{"compound": "Co5RuMoW", "space_group": "P1, No. 1", "method": "r2SCAN", "electronic density of states near the Fermi level (within about 0.4 eV) [states/eV per atom]": 0.837, "ΔE vs. Amm2 order [meV/atom]": -0.010}
{"compound": "AuSnSb", "space_group": "P-43m", "method": "r2SCAN", "remark": "doubtful", "electronic density of states near the Fermi level (within about 0.4 eV) [states/eV per atom]": 0.329, "ΔE vs. F-43m order [meV/atom]": 6.709}